{"formula": "gas-phase reaction CH3CH2OH + Si(O)(OSiH3)2 → Si(OH)(OSiH3)2(OCH2CH3)", "case": "second reactant: a molecular model of a silanone, which is an Si=O; surface modeled: silica", "xc": "r2SCAN-D4//ωB97X-D3(BJ)", "remark": "not checked against measurements", "reaction enthalpy ΔHr (298 K) [kJ/mol]": -302.7}
{"formula": "gas-phase reaction AsH2(NEtMe) → AsH2(NHMe) + C2H4", "xc": "ωB97M(2)//PBE0-D3(BJ)", "remark": "not checked against measurements", "ΔrH(298 K) [kJ/mol]": 80.6}
{"formula": "the gas-phase reaction MoOF4 + SiF(OH)(OSiH3)2 → Mo(OSiF(OSiH3)2)(OH)F4", "case": "second reactant: a molecular model of a silanol beside a fluoride; surface modeled: silica", "xc": "ωB97M-V//ωB97X-D3(BJ)", "remark": "not checked against measurements", "reaction enthalpy ΔHr (298 K) [kJ/mol]": 23.7, "Gibbs free energy of the products relative to the reactants at 100 °C and 1 bar [kJ/mol]": 100.1, "Gibbs free energy of the products relative to the reactants at 200 °C and 1 bar [kJ/mol]": 120.3, "Gibbs free energy of the products relative to the reactants at 300 °C and 1 bar [kJ/mol]": 140.3, "Gibbs free energy of the products relative to the reactants at 400 °C and 1 bar [kJ/mol]": 160.1}
{"formula": "gas-phase reaction AlCpCl2 → AlCpCl + Cl", "xc": "r2SCAN-D4//PBE0-D3(BJ)", "remark": "not checked against measurements", "heat of reaction, ΔH, at 298 K [kJ/mol]": 463.8}